wurtzite InAs in P6$_3$mc, +1.2% biaxial strain in the (11-20) plane by DFT (LDA) -> lowest optical-branch frequency at the BZ center (negative for an imaginary mode) 40.30 cm^-1
SnSi5 in P3m1, +2.4% biaxial strain in the (0001) plane by DFT-r2SCAN -> cell volume per atom 23.2 Å3/atom